Simulation summary

r2SCAN+rVV10 gives KNaSe5 [Cm] a volume of 27 Å³/atom.
r2SCAN meta-GGA gives La2Al [Pnma] an unscreened Drude plasma frequency ħω_p of 2.13 eV, an unscreened plasma energy (minimum over polarisation directions) of 1.79 eV, a lowest volume plasmon energy Ep of 11.44 eV, a localized surface plasmon resonance quality factor −ε1/ε2 at 633 nm of 0.20, a solar absorptance of an opaque sample of 37 % and a visible light transmission (VLT) through a 10 nm film of 18 %.
r2SCAN meta-GGA predicts that tetragonal W2CuAl5 [P4/mmm, no. 123] has an electron occupation of the 5d subshell per tungsten atom of 5.5, a centroid of the occupied W 5d PDOS (EF = 0) of -2.57 eV, an electron occupation of the 3d subshell per copper atom of 9.7, a centroid of the occupied Cu 3d PDOS (EF = 0) of -3.40 eV, an electron occupation of the 3p subshell per aluminum atom of 2.2 and a centroid of the occupied Al 3p PDOS (EF = 0) of -4.41 eV.
r2SCAN meta-GGA predicts that cubic Y12Co6Sb [Im-3, no. 204] has a Js of 0.028 T and a Fermi-level spin polarization of 62 %.